Calculations on Ba$_2$CuO$_3$ (space group Immm) with PBEsol+DMFT yield a largest lasting moment of a d shell in the paramagnet of 0.054 μB and a largest instantaneous moment of a d shell of 0.689 μB.

With PBEsol+DMFT, we obtain for Mn4Co3Ni (space group P4/mmm) a largest lasting moment of a d shell in the paramagnet of 3.460 μB and a largest instantaneous moment of a d shell of 3.635 μB.

With PBEsol+DMFT, we obtain for Al substituting for Cu in Cu6MnO8 (space group I4/mmm) (1 in 12) a largest lasting moment of a d shell in the paramagnet of 3.963 μB and a largest instantaneous moment of a d shell of 4.034 μB.

With PBEsol+DMFT, we obtain for the (110) CoNiCu surface (space group P4mm) (5.2 Å thick layer) a largest lasting moment of a d shell in the paramagnet of 1.741 μB and a largest instantaneous moment of a d shell of 1.894 μB.

Calculations on the (100) SrNiGeN surface (space group P4/nmm) (7.5 Å thick layer) with PBEsol+DMFT yield a largest lasting moment of a d shell in the paramagnet of 0.014 μB, a largest instantaneous moment of a d shell of 0.673 μB and a mass enhancement of the quasiparticles of 1.012.

Calculations on Rb$_2$Mn$_3$S$_4$ (space group C2/m) with PBEsol+DMFT (remark: not the ground state) yield a largest lasting moment of a d shell in the paramagnet of 4.729 μB and a largest instantaneous moment of a d shell of 4.757 μB.

Calculations on the (10-10) surface of Fe2Rh3Cu (space group P-3m1) (3.6 Å film) with PBEsol+DMFT yield a largest lasting moment of a d shell in the paramagnet of 3.033 μB and a largest instantaneous moment of a d shell of 3.159 μB.

With PBEsol+DMFT, we obtain for manganese substituting for copper (Mn$_{\mathrm{Cu}}$) (site 2 of 2) in Y$_2$Cu$_2$Te (space group P$\bar{6}$m2) (12.5% Mn-doped) a largest lasting moment of a d shell in the paramagnet of 2.996 μB and a largest instantaneous moment of a d shell of 3.259 μB.